Calculated properties

InGaZnO4 in P2/m, interstitial Li, with its cations ordered, in the lowest form on its migration path
functional: DFT-r2SCAN
remark: a rival form or path lies close; not checked against measurements
lowest principal elastic dipole moment at charge +1 and EF = Ev (positive sign: defect expands the lattice): 3.0 eV
elastic dipole P_mid (intermediate eigenvalue, positive for outward expansion of the crystal), charge +1, EF = VBM: 4.8 eV
largest principal value of the elastic dipole tensor in charge state +1 with the Fermi level at the VBM (positive for lattice expansion): 10.2 eV